{"formula": "ZnSiN2", "sg": "I-42d", "case": "Li substituting for Zn, 1 in 8", "xc": "LDA", "total spin magnetic moment of the cell [Bohr magnetons]": 0.997, "largest on-site spin moment [Bohr magnetons]": 0.110}
{"formula": "TiVO4", "sg": "Pmc21, #26", "case": "(110) surface, film 10.4 angstroms in thickness", "xc": "BEEF-vdW", "magnetic moment per atom [μ_B/atom]": 0.17}
{"formula": "TiSn2S6", "sg": "R-3, #148", "case": "two-dimensional crystal, layer count 1", "xc": "HSE06+D3", "electron affinity χ [eV]": 5.94}
{"formula": "Sc2HfCu", "sg": "P4/mmm, #123", "xc": "PET-OMAD-S (machine-learned potential)", "volume [Å3/atom]": 19.4}
{"formula": "ScAgZn2", "sg": "Fm-3m, #225", "case": "(110) surface, film 18.0 angstroms in thickness", "xc": "HSE12s", "computed band gap [eV]": 0.00}
{"formula": "NbSe4", "sg": "P4/mcc, #124", "case": "(100) surface, film 17.6 angstroms in thickness", "xc": "mBEEF", "electron work function [eV]": 5.69}
{"formula": "CaPS3", "sg": "R-3, #148", "case": "two-dimensional crystal, layer count 1", "xc": "rVV10", "cleaving energy [J/m^2]": 0.28}
{"formula": "NiAs-type titanium monosulfide", "case": "(11-20) surface, film 8.0 angstroms in thickness", "xc": "HSE06", "remark": "doubtful: it includes the strain energy of another functional's geometry", "surface energy γ [J/m^2]": 1.25}